DFT results

SrVZnF6 (strontium vanadium zinc fluoride) (space group #149) by ωB97X => calculated energy gap 7.66 eV